At the transition-state theory on r2SCAN+rVV10 level, the etch step (*Si)2SiBr2 + HBr(g) → (*Si)SiBr3 + *SiH (HBr breaking the Si-Si back bond; once the site has reacted with 1 HBr) on Si(100) 2×1 with both atoms of every dimer bearing one Br (surface unit cell of 1.18 nm²) (remark: this method missed its lab check on barriers; a lower path may exist; includes the strain of a crowded layer) shows a log10 of the rate of crossing the barrier in s⁻¹ (from the gas at 1 Torr, per free site, 25 °C) of -25.3, a log10 of the rate of crossing the barrier in s⁻¹ (from the gas at 1 Torr, per free site, 250 °C) of -13.5, a log10 of the rate of crossing the barrier in s⁻¹ (from the gas at 1 Torr, per free site, 600 °C) of -7.1, a log10 of the rate constant of crossing the barrier in s⁻¹ (from the adsorbed state, 25 °C) of -19.7 and a log10 of the rate constant of crossing the barrier in s⁻¹ (from the adsorbed state, 250 °C) of -6.5. At the ωB97M-V//r2SCAN+rVV10 level, HF adsorbed at the bare (110) facet of InAs (intact molecule, surface coverage 0.64 nm^-2) (remark: the same calculation in r2SCAN+rVV10 missed its lab check) shows an adsorption energy (negative if bound) of -0.51 eV. According to harmonic transition-state theory on optB88-vdW//rev-vdW-DF2, the reaction COH* → OH* + C* on Rh(111) (remark: the same calculation in rev-vdW-DF2 missed its lab check on barriers) has a log10 of the forward rate constant in s⁻¹ (200 °C) of -5.1, a log10 of the forward rate constant in s⁻¹ (300 °C) of -2.1, a log10 of the forward rate constant in s⁻¹ (400 °C) of 0.1 and a log10 of the backward rate constant in s⁻¹ (300 °C, per site at unit coverages) of 2.9. At the r2SCAN ΔSCF on r2SCAN+rVV10 geometries level, a C atom (bonded to O and Co) of intact adsorbed CoCp(CO)2 on clean CoSi2(111) with the surface stacking sequence Si/Co/Si (at a coverage of 0.91/nm²) (remark: its lab check passed, but had no case like this; partly dissociated, with a bond stretched by over 18%) shows a core-level C 1s binding energy (from the Fermi level, calibrated to one measured line) of 286.59 eV. At the rev-vdW-DF2 level, the elementary step CH3CH(CH3)OH* + * → CH3CH(CH2)OH* + H* on Cu(111) shows a C-H distance in the transition state (breaking bond) of 1.72 Å, a magnitude of the transition state's imaginary frequency (rigid slab) of 884 cm-1, a net Bader charge on the adsorbate in the transition state of -0.22 e and a zero-point correction to the forward barrier of -0.17 eV. According to r2SCAN+rVV10, a surface Ta atom (bonded to H and 5 N; 0.5 Å below the adsorbate-free surface's top heavy atom) beside reacted HCl (split into Cl (on Ta) and H (on Ta)) on clean c-TaN(100) with a distorted structure (at a coverage of 0.65/nm²) (remark: the thin slab distorts; the surface is metastable, as it has a lower form; other products may be lower) has a bond length Ta-H of 1.78 Å, a shortest bond length Ta-N of 2.14 Å and a longest bond length Ta-N of 2.35 Å. According to RPBE, the fcc Ir(111)–C11b MoSi2(110) contact (listed bottom to top, 3:1 surface-cell match, strain ≤ 2.2%, close-packed rows parallel) (remark: the same calculation in r2SCAN missed its lab check; an idealized interface) has a work of adhesion (between the lower Ir and the upper MoSi2) of 3.93 J/m². At the r2SCAN-D4//ωB97X-D3(BJ) level, the gas-phase dissociative electron attachment e⁻ + TaCl4(OSiMe3) → TaCl3(OSiMe3)⁻ + Cl (remark: not checked against measurements) shows a thermochemical threshold energy at 0 K of 2.61 eV. At the scalar-relativistic r2SCAN level, an isolated pair of neutral Y and Mo atoms (lowest electronic state found) shows a highest occupied orbital energy (0.3 Å apart) of -2.03 eV, a highest occupied orbital energy (0.35 Å apart) of -2.73 eV, a highest occupied orbital energy (0.4 Å apart) of -2.67 eV, a highest occupied orbital energy (0.45 Å apart) of -2.58 eV, a highest occupied orbital energy (0.5 Å apart) of -2.84 eV and a highest occupied orbital energy (0.6 Å apart) of -3.52 eV. At the r2SCAN+rVV10 level, the band of the Ru-C stretch of CH bonded to two C and Ru (mixed with the skeletal bend at CH bonded to two C and Ru; the higher in wavenumber of 2 such; one mode per cell) at the reacting site after the step aniline → NHPh* + H* (aniline dissociates at a bond to H) on clean Ru(0001) surface (1.0 nm² supercell) (remark: not checked against measurements; the product may have lower forms) shows an infrared intensity (per cell, field normal to the surface) of 0.0 km/mol. According to LDA, Pca21-phase ZrO2 doped with 6.25% Y and 3.12% Ge (cation-site basis) and containing 1.56% compensating O vacancies (O-site basis) (zero stress, one Zr29Y2GeO63 SQS supercell, coherent switching, oxygen moving across the cation planes, Pbcm pathway) (remark: the same calculation in r2SCAN+rVV10 missed its lab check; real films switch at far lower fields) has an intrinsic coercive field from the path's steepest slope (forward) of 18.0 MV/cm and an intrinsic coercive field from the path's steepest slope (backward) of 16.4 MV/cm. At the rev-vdW-DF2 level, an ordered monolayer of the sulfonic acid C10H5F17O3S (R-SO3H → RSO3* + H*, R = 1H,1H,2H,2H-perfluorodecyl, H* on a surface anion) on alpha-phase Al2O3 with a clean exposed (0001) plane (1-molecule cell, 2.56 molecules/nm²) (remark: this kind of calculation missed its lab check) shows a monolayer thickness (from the uncoated surface's top atom to the molecules', not counting H) of 11.5 Å. At the LDA level, rock salt-type GaN:Mg,Hf (12.5% Mg, 12.5% Hf, relative to all cations) (zero external stress, random alloy modelled by one Ga36Mg6Hf6N48 SQS) (remark: the same calculation in HSE06 missed its lab check) shows a calculated band gap (counting any defect levels) of 1.48 eV. At the ωB97M-V/SMD//B3LYP-D4 level, the aqueous oxidation of the Ge-H bond of GeH(GeH3)2-H (a cluster model of germanium) by HO2⁻ (3 further explicit waters, etchant at 1 mol/L, one-step oxidation) (remark: this method missed its lab check; B3LYP-D4 and ωB97M-V disagree, so the saddle may be misplaced; probably too high, as this functional overestimates saddles with a long O-O bond; ωB97M-V's barriers for Ge and SiGe are far above those from measured etch rates) shows a gas-phase electronic part of the Gibbs energy barrier at 25 °C of 55.7 kJ/mol, a continuum solvation part of the Gibbs energy barrier at 25 °C of 32.8 kJ/mol, a zero-point part of the Gibbs energy barrier at 25 °C of -4.7 kJ/mol, a thermal enthalpy part of the Gibbs energy barrier at 25 °C of 3.0 kJ/mol and an entropic (-TΔS) part of the Gibbs energy barrier at 25 °C of 46.7 kJ/mol. At the ωB97M(2)//PBE0-D3(BJ) level, the gas-phase reaction [Y(NEt2)3]2 → 2 Y(NEt2)3 (remark: not checked against measurements) shows a dissociation enthalpy at 298 K of 221.6 kJ/mol. According to DD-PBE0 on HSE06 geometries, the divacancy (V_Ge–V_Ge) in α-Ge (at the measured lattice, charge -3, spin 1/2, about C1 symmetry, nucleus: Ge with 3 Ge at 2.49 to 2.53 Å, 4.28 Å from the atom with the most spin) (remark: probably depends on the cell's size; sensitive to the k-mesh; rough, as it's sensitive to the k-mesh; the isotropic part lacks core polarization) has an isotropic ⁷³Ge hyperfine coupling a of -13.4 MHz and an axial ⁷³Ge hyperfine coupling b (A∥ = a + 2b) of -1.07 MHz. According to HSE06, lanthanum and silicon co-doped monoclinic HfO2 (P21/c) on 6.25% and 3.12% of cation sites respectively, with 1.56% of O sites vacant for charge compensation (zero external stress, random alloy modelled by one Hf29La2SiO63 SQS) (remark: not checked against measurements) has a shortest edge of the pseudocubic cell of 5.180 Å, a middle edge of the pseudocubic cell of 5.194 Å and a longest edge of the pseudocubic cell of 5.352 Å. According to LAK + Boltzmann transport with a constant relaxation time, Hf5Sn3 (P63/mcm) (r2SCAN lattice parameters and atomic positions) (remark: the same calculation in r2SCAN missed its lab check on Hall coefficients for a constant mean free path) has an ordinary weak-field Hall coefficient at 295 K (negative if electron-like) (field along a) of -0.759 ×10⁻¹⁰ m³/C, an ordinary weak-field Hall coefficient at 295 K (negative if electron-like) (field along c) of 11.8 ×10⁻¹⁰ m³/C and an ordinary weak-field Hall coefficient at 295 K (negative if electron-like) (averaged over directions) of 3.42 ×10⁻¹⁰ m³/C. At the HSE06 level, Hf0.5Zr0.5O2:Sm (6.25 cat%) in the monoclinic P21/c phase with compensating V_O on 1.56% of sites (zero external stress, random alloy modelled by one Hf15Zr15Sm2O63 SQS) shows a mean static permittivity (at fixed strain) of 18.1, a lowest principal static permittivity (at fixed strain) of 15.7, a middle principal static permittivity (at fixed strain) of 18.6 and a highest principal static permittivity (at fixed strain) of 20.1. According to GGA-PBEsol, polar orthorhombic (Pca21) ZrO2 with La on 3.12% of the cation sites and Ta on 3.12% of the cation sites (zero stress, single Zr30LaTaO64 SQS, single domain, axis 1 ∥ long axis, axis 3 ∥ P (fluorite reference)) (remark: not checked against measurements) has a piezoelectric constant d33 of -2.9 pm/V, a piezoelectric constant d31 of -3.1 pm/V, a piezoelectric constant d32 of -2.6 pm/V, a piezoelectric constant d15 of -3.3 pm/V, a piezoelectric constant d24 of 10.3 pm/V and a piezoelectric constant d33,f of a clamped film (along c) of -4.83 pm/V. According to ωB97M-V//ωB97X-D3(BJ), the gas-phase dissociative electron attachment e⁻ + ZnMe(nBu) → Zn(nBu)⁻ + CH3 (remark: not checked against measurements) has a thermochemical threshold energy at 0 K of 2.34 eV. According to r2SCAN ΔSCF on HSE06 geometries, a Si atom (bonded to 1 H at 1.77 Å and 4 C at 1.90 to 1.94 Å; bonded to the added H; 6.5 Å into the 4H-SiC from the interface at the C face (000-1) of 4H-SiC) at interstitial H (charge -1; 7.1 Å into the 4H-SiC from the interface at the C face (000-1) of 4H-SiC) in a stack of 4H-SiC with a nitrided SiO2 dielectric on its polar faces (remark: atoms' shifts narrowly missed their lab check; one small model of the interface; the frozen core made Si's shifts 12% too large in test molecules) has a core-level Si 2p binding-energy shift (relative to the same atom without the defect) of -0.54 eV. At the r2SCAN+rVV10 level, the etch step (*NH)(*O)SiF2 + H2O(g) → (*NH)SiF2(OH) + *OH (H2O breaking the Si-O back bond; once the site has reacted with 1 HF) on amorphous Si2N2O with 1.7 NH2, 3.4 OH and 3.4 NH per nm² (at the Si that starts bonded to F at 1.58, F at 1.60, O at 1.62 and N at 1.68 Å, whose 1.62 Å bond breaks, 1.18 nm² cell) (remark: one patch of a glass that a learned potential made; one site of one small amorphous model; the surface is metastable, as it has a lower form) shows a highest occupied level of the slab (before the step, relative to vacuum) of -5.50 eV, a lowest unoccupied level of the slab (before the step, relative to vacuum) of -1.10 eV, a change in the cell's outward dipole (at the transition state, from the surface before the step) of -0.17 e Å and a Hirshfeld charge of the reacting Si atom (at the transition state) of 0.54 e. At the r2SCAN+rVV10 level, the previously adsorbate-free (10-10) face of GaN loaded with 2.0 HCl per square nanometer (surface unit cell of 0.99 nm²) (remark: from a provisional projection) shows a mean ICOHP of the intact back bonds to Ga before the modification (surface N bonded to 1 H of the added atoms) of -7.05 eV and a mean ICOHP of the intact back bonds to Ga after the modification (surface N bonded to 1 H of the added atoms) of -5.63 eV.